We ran HSE06 hybrid DFT on HfSn2Se6 [C2/m] (on the lattice of TiSn2Se6) and found that its calculated band gap is 0.71 eV. When tetragonal NiLiMg2 [No. 123] is calculated with HISS, the density of states within about 0.2 eV of the Fermi level is 0.416 states/eV per atom.